Simulation summary

According to DFT (r2SCAN), tetragonal Ag1 La2 O4 (space group I4/mmm) has a shear elastic modulus of 55.4 GPa, an E-modulus of 146 GPa, a Poisson ratio of 0.31, a D_calc of 7.00 g/cc, a bulk modulus B of 125 GPa and an A^U of 1.8.
According to r2SCAN+rVV10, Ba2S3 (space group I41md) has a shear elastic modulus of 17.7 GPa, an E-modulus of 46.2 GPa, a Poisson ratio of 0.31, a D_calc of 4.33 g/cc, a bulk modulus B of 38.1 GPa and an A^U of 0.88. Experimentally, Ba2S3 (I41md) has a density of 4.13 g/cm³ (single crystal, X-ray density, X-ray diffraction).
At the DFT (r2SCAN) level, Ba4Si23 (space group Pm-3n) shows a shear elastic modulus of 43.4 GPa, an E-modulus of 111 GPa, a Poisson ratio of 0.27, a D_calc of 3.58 g/cc, a bulk modulus B of 81.2 GPa and an A^U of 0.06. As measured, it has a bulk modulus of 93 GPa (clathrate, 298 K, XRD).
At the r2SCAN+U level, Ni3V2O8 (space group Cmce) shows a shear elastic modulus of 70.7 GPa, an E-modulus of 182 GPa, a Poisson ratio of 0.29, a D_calc of 4.85 g/cc, a bulk modulus B of 142 GPa and an A^U of 0.02. Measurements on it find a density of 4.86 g/cm³ (powder, X-ray density, X-ray and neutron diffraction) and a bulk modulus of 139 GPa (orthorhombic kagome staircase, 298 K, third-order Birch-Murnaghan fit, synchrotron X-ray diffraction).
At the DFT (r2SCAN) level, trigonal ordered Hf1.5Zr0.5CSe (space group P3m1) shows a shear elastic modulus of 118 GPa, an E-modulus of 286 GPa, a Poisson ratio of 0.21, a D_calc of 10.5 g/cc, a bulk modulus B of 166 GPa and an A^U of 0.05.
At the DFT (r2SCAN) level, SrCa2F7 (space group C2/m) shows a shear elastic modulus of 27.6 GPa, an E-modulus of 73.3 GPa, a Poisson ratio of 0.33, a D_calc of 3.40 g/cc, a bulk modulus B of 71.0 GPa and an A^U of 1.3.
According to DFT (r2SCAN), tetragonal Al4 Au1 Ni5 (space group P4/mmm) has a shear elastic modulus of 68.9 GPa, an E-modulus of 183 GPa, a Poisson ratio of 0.33, a D_calc of 8.17 g/cc, a bulk modulus B of 179 GPa and an A^U of 2.8.
According to DFT (r2SCAN), monoclinic Ba1 O6 Sr2 W1 (space group P21/c) has a shear elastic modulus of 44.9 GPa, an E-modulus of 117 GPa, a Poisson ratio of 0.31, a D_calc of 6.27 g/cc, a bulk modulus B of 99.2 GPa and an A^U of 0.33.
According to r2SCAN+rVV10, tetragonal I5 In1 Pb2 (space group I4/mcm) has a shear elastic modulus of 10.3 GPa, an E-modulus of 26.5 GPa, a Poisson ratio of 0.29, a D_calc of 6.53 g/cc, a bulk modulus B of 20.7 GPa and an A^U of 0.43.
According to r2SCAN+rVV10, C24H16Br4Cu2FeN8 (space group P-1) has a shear elastic modulus of 7.7 GPa, an E-modulus of 20.6 GPa, a Poisson ratio of 0.33, a D_calc of 2.39 g/cc, a bulk modulus B of 18.3 GPa and an A^U of 2.8.
At the DFT (r2SCAN) level, Zr5Ge3 (space group P63/mcm) shows a shear elastic modulus of 79.6 GPa, an E-modulus of 198 GPa, a Poisson ratio of 0.24, a D_calc of 7.04 g/cc, a bulk modulus B of 128 GPa and an A^U of 0.09. In experiments on Zr5Ge3 (P63/mcm), the density is 7.29 g/cm³ (Mn5Si3 type, x-ray density).
According to r2SCAN+U, Rb2K4Co2O5 (space group P42/mnm) has a shear elastic modulus of 10.0 GPa, an E-modulus of 27.6 GPa, a Poisson ratio of 0.39, a D_calc of 3.32 g/cc, a bulk modulus B of 40.5 GPa and an A^U of 4.8.